Computed values

the second intermediate in the aqueous cleavage of the Ge-Si bond of GeH(OH)2-SiH3 (a cluster model of SiGe) by HF2⁻ with NH4⁺, 3 further explicit waters, etchant at 1 mol/L, its parts already together, associative path; at this point: with the bond broken and a new group on the center | ωB97M-V/SMD//B3LYP-D4 | IAO charge on the central Ge atom 1.54 e | IAO atomic charge on the departing Si atom -0.24 e | Ge–F Wiberg index for the newly created bond 0.56
second transition state in the aqueous cleavage of the Ge-Ge bond of Ge(GeH3)3-GeH3 (a cluster model of germanium) by water (helped by NH3), 3 further explicit waters, etchant at 1 mol/L, direct path with no adduct; at this point: H transfer | ωB97M-V/SMD//B3LYP-D4 | IAO charge on the central Ge atom 0.44 e | IAO atomic charge on the departing Ge atom -0.05 e
the second intermediate in the aqueous cleavage of the Ge-Si bond of Ge(SiH3)(OH)2-SiH3 (a cluster model of SiGe) by OH⁻, 6 further explicit waters, etchant at 1 mol/L, associative path; at this point: with the bond broken and a new group on the center | ωB97M-V/SMD//B3LYP-D4 | IAO charge on the central Ge atom 1.30 e | IAO atomic charge on the departing Si atom -0.28 e
second intermediate in the aqueous cleavage of the Ge-Ge bond of GeH2(OH)-GeH3 (a cluster model of germanium) by F⁻ with NH4⁺, 3 further explicit waters, etchant at 1 mol/L, its parts already together, associative path; at this point: with the bond broken and a new group on the center | ωB97M-V/SMD//B3LYP-D4 | IAO charge on the central Ge atom 1.24 e | IAO atomic charge on the departing Ge atom -0.37 e | Ge–F Wiberg index for the newly created bond 0.56
TS2 for Ge–Si bond cleavage in GeH(SiH3)(OH)-SiH3 (SiGe cluster model) by aqueous NH2O⁻, 3 further explicit waters, etchant at 1 mol/L, direct path with no adduct; at this point: H transfer | ωB97M-V/SMD//B3LYP-D4 | IAO charge on the central Ge atom 0.97 e | IAO atomic charge on the departing Si atom -0.02 e